DFT results

La2NiAu2(0 0 1) slab in C2/m, 10.5 Å slab; r2SCAN+rVV10; surface energy σ: 1.07 J/m^2
Zr2Nb2C3(11-20) slab in R-3m, 6.4 Å slab; LDA; work function: 3.16 eV
Ag2Te2S(0 1 0) slab in C2/m, 4.2 Å slab; HSE06; IP: 5.74 eV
Ba5Ag in P4/mmm; HISS; D(E) averaged from about 0.2 eV below to about 0.2 eV above EF: 1.112 states/eV per atom